Simulation summary

| Compound | Symmetry | System | Functional | Calculated band gap [eV] | measured |
|---|---|---|---|---|---|
| lanthanum copper oxyselenide (LaCuOSe) | No. 129 | (1 0 0) surface plane, 4.0 Å film | PBE+U+D3 | 1.49 | bulk LaCuOSe (ZrCuSiAs type, P4/nmm): band gap = 2.8 eV |
| beta-tritin tetranitride | No. 176 | (0001) surface plane, 8.6 Å film | HSEsol | 0.97 | bulk Sn3N4 (γ, spinel, Fd-3m): band gap = 1.6 eV (direct, approximate) |
| Fe5Co2Ni3 | P2/m | (110) surface, 8.5 Å film | PBEsol | 0.00 | - |
| WC-type tantalum(III) nitride | - | (11$\bar{2}$0) surface plane, 10.2 Å film | PW91 | 0.00 | bulk TaN (ε, hexagonal, P-62m): band gap = 0 eV (a metal, no gap) |